Computed values

| Crystal | Space group | Theory | Result |
|---|---|---|---|
| Ag5W | R32, #155 | r2SCAN | basal-plane ρ_e-ph at 300 K 118.1 uOhm cm; c-axis electron-phonon resistivity at 300 K 68.45 uOhm cm; EPC constant λ 0.652; electron mean free path λ (300 K) 2.259 nm |
| TaO | P4/nmm, #129 | HSE06 | calculated band gap 0.0 eV |